Simulation summary

With r2SCAN, we obtain for HfZrGe2 [Pmc21] an atomic volume of 18.5 Å^3/atom.